crystal & system & method & remark & mean ICOHP per F-Ru bond, added F with 3 Ru neighbors [eV] & mean F-Ru bond order (ICOBI) for added F bonded to 3 Ru \\
\hline
bare Ru(10-10) following fluorine adsorption, 26.2 × 10¹⁴ cm⁻² F added & 0.92 nm² surface cell & r²SCAN+rVV10 & a rebuilt layer, which a real surface needn't reach; from a provisional projection; its electronic state is in doubt; r2SCAN+rVV10's magnetism here may be an artefact & -1.56 & 0.17 \\